Calculated properties

* metal-ferroelectric-metal stack of (001)-oriented Pca2_1 Hf0.5Zr0.5O2 and Si-terminated CoSi2(001) at zero bias, 8 cation planes thick, ordered alloy, fluorite-type CoSi2 strained to fit the film, abrupt single-domain model, polarization counted from cubic fluorite, with 1/2 N added for each outermost cation at its top interface, polarized away from the top interface, planes counted from the interface that the polarization points away from: r2SCAN+rVV10 (remark: not checked against measurements; the electrode is strained by up to 5.1%) density of states at the Fermi level in cation plane 7 0.0062 per eV per cation, density of states at the Fermi level in cation plane 8 0.19 per eV per cation
* short-circuited ZrN(111)/Al0.75Y0.25N(0001)/ZrN(111) capacitor with a wurtzite film and N-terminated electrodes, 8 cation planes, ordered alloy with zigzag chains of the minority cation, rock-salt ZrN strained to the film, single domain, planes counted from the interface the polarization points away from: r2SCAN+rVV10 (remark: not checked against measurements; an electrode reconstructed; an interface reacted) density of states at the Fermi level in cation plane 7 0.00085 per eV per cation, density of states at the Fermi level in cation plane 8 0.0055 per eV per cation